DFT results

formula	system	functional	remark	result
amorphous HfO2 with 6.7 OH per 100 Å² of surface	reaction Hf(NMe2)4 → HfC8H24N4(H)* (in which the surface's O-H bond parts, with what it took from the surface in brackets; Hf(NMe2)4 = tetrakis(dimethylamido)hafnium) at a full inhibitor layer of isopropanol (bound by iPrOH + OH* → C3H7O* + H2O; 5.0 per nm²), 1.19 nm² cell, gas at 10 Pa	transition-state theory on optB88-vdW//r2SCAN+rVV10	not checked against measurements; a product has no bond to the surface, and might desorb; one patch of a glass that a learned potential made; with estimated vibrations	common logarithm of the rate coefficient for the reverse process (per second) at 250 °C 7.9
Cu(111) (clean surface)	reaction C4H7O2* + H2O → nPrCOOH + OH* at a full inhibitor layer of butanoic acid (bound by nPrCOOH → C4H7O2* + ½ H2; 6.1 per nm²), 1.48 nm² cell, gas at 10 Pa	transition-state theory on r2SCAN+rVV10	this method missed its lab check on layers' densities and losses; a higher saddle may lie on the way; a lower path may exist; may be too slow, as its settled product isn't used	common logarithm of the rate coefficient for the reverse process (per second) at 250 °C 8.8; log10 of the reactive uptake coefficient at 250 °C -7.8
Ru(0001) (clean surface)	reaction [C4H7O]* + MoO2Cl2 → Cl* + [C4H7O]MoO2Cl* at a full inhibitor layer of butanal (bound by butanal → C4H7O* + ½ H2; 3.8 per nm²), 1.57 nm² cell, gas at 10 Pa	transition-state theory on r2SCAN+rVV10	not checked against measurements; from a constrained structure, not a true saddle; with estimated vibrations	common logarithm of the rate coefficient for the reverse process (per second) at 400 °C 11.8
O-Ru(EtCp)*-modified a-Ta2O5 (4.7 OH per square nanometre), the chemisorbed product of O-H* + Ru(EtCp)(dmpd) → O-Ru(EtCp)* + Hdmpd	reaction Ru(EtCp)* + H2 → RuH(EtCp)* + H* (with that H on an atom that held the fragment), 1.27 nm² cell, gas at 10 Pa	transition-state theory on HSE06-D3(BJ)//r2SCAN+rVV10	not checked against measurements; one patch of a glass that a learned potential made; the precursor's own reaction is doubtful; the slab has a lower form	common logarithm of the rate coefficient for the reverse process (per second) at 250 °C 8.5
amorphous SiO2 with 4.1 OH per nm²	reaction O-[C10H23Si]* + HfCp(NMe2)3 → O-Hf(C5H5)(NMe2)2* + [C10H23Si]NMe2 (HfCp(NMe2)3 = (cyclopentadienyl)tris(dimethylamido)hafnium) at a full inhibitor layer of (dimethylamino)dimethyl(octyl)silane (bound by SiMe2(nOct)(NMe2) + H* → SiC10H23* + C2H7N; 2.8 per nm²), 1.45 nm² cell, gas at 10 Pa	transition-state theory on r2SCAN+rVV10	not checked against measurements; a higher saddle may lie on the way; a spectator ligand has slipped on or left its metal; an unconfirmed saddle; one patch of a glass that a learned potential made; the slab has a lower form; with estimated vibrations	common logarithm of the rate coefficient for the reverse process (per second) at 250 °C 9.1
pristine TiN(100)	reaction [C6H6N]* + Si2Cl6 → Cl* + [C6H6N]Si(SiCl3)Cl2 at a full inhibitor layer of aniline (bound by aniline → C6H6N* + ½ H2; 4.5 per nm²), 1.78 nm² cell, gas at 10 Pa	transition-state theory on rev-vdW-DF2//r2SCAN+rVV10	not checked against measurements; a higher saddle may lie on the way; its electronic state is in doubt; other bonds change too; with estimated vibrations	common logarithm of the rate coefficient for the reverse process (per second) at 400 °C -9.1
amorphous Al2O3 with 7.2 OH per 100 Å² of surface	reaction O-[C8H11O2Si]* + MoCl5 → O-MoCl4* + [C8H11O2Si]Cl at a full inhibitor layer of trimethoxy(phenyl)silane (bound by SiPh(OMe)3 + H* → SiC8H11O2* + CH4O; 1.8 per nm²), 1.11 nm² cell, gas at 10 Pa	transition-state theory on r2SCAN+rVV10	not checked against measurements; a product has no bond to the surface, and might desorb; an unconfirmed saddle; one patch of a glass that a learned potential made; the slab has a lower form; with estimated vibrations	common logarithm of the rate coefficient for the reverse process (per second) at 400 °C 4.4
W(110) (clean surface)	reaction HfCl4 → HfCl3* + Cl* at a full inhibitor layer of octylphosphonic acid (bound by OctPO3H2 → PC8H18O3* + ½ H2; 5.4 per nm²), 1.48 nm² cell, gas at 10 Pa	transition-state theory on r2SCAN+rVV10	not checked against measurements; a higher saddle may lie on the way; from a constrained structure, not a true saddle; includes a rearrangement of the surface; other bonds change too; the inhibitors move aside, over an unknown barrier; with estimated vibrations	common logarithm of the rate coefficient for the reverse process (per second) at 250 °C -6.4
amorphous Si3N4 with 4.3 NH2 and 4.3 NH per nm², carrying the product of N-H* + CoCp2 → N-Co(C5H5)* + CpH	reaction Co(C5H5)* + H2 → CoH* + CpH, 1.16 nm² cell, gas at 10 Pa	transition-state theory on HSE06-D3(BJ)//r2SCAN+rVV10	not checked against measurements; its edge-sharing tetrahedra may be unusually reactive; one patch of a glass that a learned potential made; the precursor's own reaction is doubtful; the reference surface relaxed to a lower form; the slab has a lower form	common logarithm of the rate coefficient for the reverse process (per second) at 250 °C 11.9; Arrhenius desorption energy E_des of the gaseous product, T = 250 °C 0.73 eV; log10 of the first-order rate constant for desorption of the gaseous product in s⁻¹ at 250 °C 10.2; log10 of the reactive uptake coefficient at 250 °C -10.4
amorphous MoO3 with 4.1 OH per nm² (a model of molybdenum's native oxide), carrying the product of Ru(dmbd)(CO)3 → Ru(dmbd)(CO)2* + CO	reaction Ru(dmbd)(CO)2* + H2 → RuH(dmbd)(CO)2* + H* (with that H on an atom that held the fragment), 1.46 nm² cell, gas at 10 Pa	transition-state theory on r2SCAN+rVV10	not checked against measurements; from a constrained structure, not a true saddle; its electronic state is in doubt; one patch of a glass that a learned potential made; the precursor's own reaction is doubtful; the reference surface relaxed to a lower form; with estimated vibrations	common logarithm of the rate coefficient for the reverse process (per second) at 250 °C 0.7
bare Mo(110)	reaction MoCl5 → MoCl5* (between the inhibitors) at a full inhibitor layer of hexanethiol (bound by HexSH → C6H13S* + ½ H2; 5.9 per nm²), less one molecule per cell,, 1.54 nm² cell, gas at 10 Pa	transition-state theory on optB88-vdW//r2SCAN+rVV10	not checked against measurements; from a constrained structure, not a true saddle; its electronic state is in doubt; the inhibitors move aside, over an unknown barrier; the reference layer relaxed to a lower form; the top may be a constrained point on the way into the layer; with estimated vibrations	common logarithm of the rate coefficient for the reverse process (per second) at 400 °C -7.1
bare cubic TaN(100), distorted	reaction MoCl5 → MoCl4* + Cl* at a full inhibitor layer of pyridine (bound by pyridine → C5H4N* + ½ H2; 5.2 per nm²), 1.54 nm² cell, gas at 10 Pa	transition-state theory on rev-vdW-DF2//r2SCAN+rVV10	not checked against measurements; a product has no bond to the surface, and might desorb; each molecule is taken to wait as the bound ion; from a constrained structure, not a true saddle; its electronic state is in doubt; the ideal slab's distortion is peculiar to this cell; the reference layer relaxed to a lower form; with estimated vibrations	common logarithm of the rate coefficient for the reverse process (per second) at 400 °C 12.3
Co(0001) (clean surface)	reaction Mo(PhEt)2 → C16H19Mo* + H* (by C-H scission; Mo(PhEt)2 = bis(ethylbenzene)molybdenum), 1.47 nm² cell, gas at 10 Pa	transition-state theory on rev-vdW-DF2//r2SCAN+rVV10	this method missed its lab check on sticking probabilities; a higher saddle may lie on the way; a lower path may exist; with estimated vibrations	common logarithm of the rate coefficient for the reverse process (per second) at 250 °C 5.5
Si(100)-(2×1), with one H on each dimer atom, carrying the product of Si-H* + Ru(EtCp)(dmpd) → Si-Ru(EtCp)* + Hdmpd	reaction Ru(EtCp)* + H2 → RuH* + EtCpH, 1.18 nm² cell, gas at 10 Pa	transition-state theory on rev-vdW-DF2//r2SCAN+rVV10	not checked against measurements; other bonds change too; the reference surface relaxed to a lower form; the saddle may be that of another motion	common logarithm of the rate coefficient for the reverse process (per second) at 250 °C 3.6
hydroxylated monoclinic ZrO2(-111) (4.5 bridging OH per nm²) bearing the product of O-H* + MoO2Br2 → O-MoO2Br* + HBr	reaction MoO2Br* + H2 → MoHO2* + HBr, 1.33 nm² cell, gas at 10 Pa	transition-state theory on rev-vdW-DF2//r2SCAN+rVV10	not checked against measurements; the reference surface relaxed to a lower form	common logarithm of the rate coefficient for the reverse process (per second) at 250 °C 11.8; log10 of the reactive uptake coefficient at 250 °C -17.3
bare CoSi2(111) slab with a Si-Co-Si top trilayer	reaction [C4H9S]* + MoCl5 → Cl* + [C4H9S]MoCl4 at a full inhibitor layer of butanethiol (bound by BuSH → C4H9S* + H*; 3.6 per nm²), 1.10 nm² cell, gas at 10 Pa	transition-state theory on rev-vdW-DF2//r2SCAN+rVV10	not checked against measurements; each molecule is taken to wait as the bound ion; other bonds change too; with estimated vibrations	common logarithm of the rate coefficient for the reverse process (per second) at 400 °C 4.4
wz-CoO(0001) with 5.7 bridging OH nm⁻², as a model of the native oxide on cobalt	reaction C4H9O3P* + H* → C4H10 + O3P* at a full inhibitor layer of butylphosphonic acid (bound by BuPO3H2 → PC4H10O3* + H*; 2.8 per nm²), 1.40 nm² cell	transition-state theory on r2SCAN+rVV10	this method missed its lab check on layers' densities and losses; a product that is written as adsorbed lies loose; other bonds change too	common logarithm of the rate coefficient for the reverse process (per second) at 250 °C 3.6; Arrhenius desorption energy E_des of the gaseous product, T = 250 °C 0.36 eV; log10 of the frequency factor for desorption of the gaseous product in s⁻¹ at 250 °C 16.1; log10 of the first-order rate constant for desorption of the gaseous product in s⁻¹ at 250 °C 12.6
Pt(111) (clean surface)	reaction Hf(NMe2)4 → C8H23HfN4* + H* (by C-H scission; Hf(NMe2)4 = tetrakis(dimethylamido)hafnium) at a full inhibitor layer of acetic acid (bound by AcOH → C2H3O2* + ½ H2; 7.2 per nm²), 1.67 nm² cell, gas at 10 Pa	transition-state theory on r2SCAN+rVV10	not checked against measurements; a product has no bond to the surface, and might desorb; an inhibitor lifts off the surface, over an unknown barrier; an unconfirmed saddle; includes a rearrangement of the surface; the inhibitors move aside, over an unknown barrier; with estimated vibrations	common logarithm of the rate coefficient for the reverse process (per second) at 250 °C 0.2
Cu native-oxide surrogate, Cu2O(100) with 5.6 bridging OH per square nanometer	reaction Ru(cymene)(chd) → C16H21Ru* + H* (by C-H scission, and then H2O leaves to the gas, taking the surface's OH with it; Ru(cymene)(chd) = (1,3-cyclohexadiene)(p-cymene)ruthenium), 1.43 nm² cell, gas at 10 Pa	transition-state theory on r2SCAN+rVV10	this method missed its lab check on sticking probabilities; a lower path may exist	common logarithm of the rate coefficient for the reverse process (per second) at 250 °C 12.0; log10 of the reactive uptake coefficient at 250 °C -7.7
hydroxylated hexagonal La2O3(0001), with 10.0 OH per nm²	reaction Ru(tmm)(CO)3 → RuC7H6O3* (in which the surface's O-H bond parts; Ru(tmm)(CO)3 = tricarbonyl(trimethylenemethane)ruthenium), 1.20 nm² cell, gas at 10 Pa	transition-state theory on HSE06-D3(BJ)//r2SCAN+rVV10	r2SCAN+rVV10 missed its lab check on sticking probabilities; the slab has a lower form; the surface has many forms, and lower ones may exist	common logarithm of the rate coefficient for the reverse process (per second) at 250 °C 2.2